formula & case & method & remark & depth of the bulk conduction band minimum below the vacuum level of the positive polar face [eV] & electron affinity (EA) based on the bulk conduction band edge, on the face with negative polarisation charge [eV] \\
\hline
a free-standing (001) film of 4 cation layers cut from polar orthorhombic (Pca21) Hf0.5Zr0.5O2 & polar axis c, Hf and Zr in alternate planes, with 1 × (OH⁻ added on the positive face and H⁺ added on the negative face) per 26 Å² cell & HSE06 on r2SCAN+rVV10 geometries & not checked against measurements; sensitive to the arrangement of H; the k-mesh can miss a band edge & 1.95 & 1.88 \\